First-principles data

Compound; Case; Functional; Remark; a_iso (29Si, atom with the most spin, q = -1) [MHz]
interstitial O defect near the interface between SiO2 and Si(001) under a 1.5% compressive biaxial strain; 0.1 Å into Si from interface 1, 2 Si bonds at q = 0, 2 Si bonds at q = -2; HSE06; "one site in one model; its rebonding leaves an atom further out short of a bond; this method missed its lab check"; -343.5